Ti₄FeCoIn₂ in P1̄ by HSE06 (remark: doubtful: it includes the strain energy of another functional's geometry) -> excess enthalpy over a mechanical mixture of C2/m Ti₂CoIn and C2/m Ti₂FeIn 17.22 meV/atom
Ti8Fe3CoIn4 in P1 by BEEF-vdW (remark: doubtful: it includes the strain energy of another functional's geometry) -> excess enthalpy over a mechanical mixture of C2/m Ti₂CoIn and C2/m Ti₂FeIn 2.275 meV/atom
Ti₈FeCo₃In₄ in P1 by vdW-DF-C09 (remark: doubtful: it includes the strain energy of another functional's geometry) -> excess enthalpy over a mechanical mixture of C2/m Ti₂CoIn and C2/m Ti₂FeIn 2.189 meV/atom